Computed values

According to G0W0 with spin-orbit coupling, monoclinic Hg2Ag2SiSe3S2 (Cc, no. 9) has a calculated bandgap energy of 1.05 eV.
According to the study of doping limits (r2SCAN+rVV10, against HSE06's band edges), orthorhombic SnIn2CdN4 (Pmn21, no. 31) has a p-type doping limit relative to the valence band maximum of 2.00 eV and an upper limit of the Fermi level under n-type doping, measured down from the CBM of -1.76 eV.
According to HSE, cubic SnRaO3 (Pm-3m, no. 221) has a calculated bandgap energy of 2.04 eV.
At the r2SCAN+rVV10 level, triclinic Mo3Hg2I7Cl (P-1, no. 2) shows a bulk modulus B of 12 GPa.